formula; space group; method; result
CaY12Ni6; Im-3; r²SCAN; highest Ni NQR frequency 14.4 MHz
SnGeO4; Cmmm; r²SCAN shifted to the HSE06 gap; "na(589 nm) 1.95; b-axis refractive index at 589 nm 1.95; RI at 589 nm (along c) 2.03"
La6NiCl11; C2/m; r²SCAN+rVV10; theoretical Eg^dir 0.10 eV
SrCa3Au4; P4/mmm; r²SCAN; "intensity reflection coefficient at 450 nm 40 %; intensity reflection coefficient at 550 nm 34 %; intensity reflection coefficient at 633 nm 59 %; intensity reflection coefficient at 650 nm 63 %"
Ru3PdAl4; Pmmm; r²SCAN; "elastic constant C11 345 GPa; elastic constant C12 141 GPa; elastic constant C13 134 GPa; elastic constant C22 366 GPa; elastic constant C23 130 GPa; elastic constant C33 360 GPa"
Y2TiAl3; R-3m; r²SCAN; "Ti–Al nearest-neighbor distance 2.79 angstrom; Y–Al nearest-neighbor distance 3.23 angstrom"
BaSrIr2Si2; P4mm; r²SCAN+rVV10; "intraband plasma frequency 2.88 eV; square root of the mean-square Fermi velocity 4.13 ×10⁵ m/s; resistivity–mean free path product (ρλ) 25.7 ×10⁻¹⁶ Ω m²; minimum plasma frequency 2.62 eV; Drude plasma energy (maximum over directions) 3.33 eV; resistivity scaling figure of merit ρλ for the best axis 19.5 ×10⁻¹⁶ Ω m²"
Mn3Ni4Zn; R-3m; r²SCAN; "bare Drude plasma energy 6.22 eV; minimum unscreened ħω_p over polarizations 6.07 eV; lowest plasmon excitation energy 14.66 eV; plasmonic quality factor −ε1/ε2 at 633 nm 0.23; solar absorptance at zero transmittance 41 %; visible transmittance T_vis at a film thickness of 10 nm 35 %"
NaYCoCl6; P-31c; r²SCAN+U+rVV10; "Y 4d PDOS per atom integrated over occupied states 1.6; Co 3d PDOS per atom integrated over occupied states 7.2; VBM-referenced center of mass of the occupied Co 3d partial DOS -2.61 eV; Cl 3p PDOS per atom integrated over occupied states 5.5; VBM-referenced center of mass of the occupied Cl 3p partial DOS -1.51 eV"
SrMg3Al; P21/m; r²SCAN; "width of the hyperbolic region 0.00 eV; interband ε2 averaged over 800–2500 nm 38"
Hf2Co; C2/m; r²SCAN; "average net Bader charge per Hf atom 0.89 e; average net Bader charge per Co atom -1.78 e"
Zr2Co2In; P4/mbm; r²SCAN; "intraband plasma frequency 2.62 eV; square root of the mean-square Fermi velocity 2.39 ×10⁵ m/s; resistivity–mean free path product (ρλ) 20.5 ×10⁻¹⁶ Ω m²; minimum plasma frequency 2.15 eV; Drude plasma energy (maximum over directions) 3.37 eV; resistivity scaling figure of merit ρλ for the best axis 14.4 ×10⁻¹⁶ Ω m²"